Simulation summary

r2SCAN gives monoclinic Al3 Ga2 Zr1 (C2/c, no. 15) a mean Bader basin volume (Zr) of 15.7 Å³, a mean Bader basin volume (Ga) of 20.8 Å³ and a mean Bader basin volume (Al) of 14.8 Å³. r²SCAN+U+rVV10 predicts that KTlMnBr4 (P21/m) has a mean spins with what they induce (Mn) of 5 μB.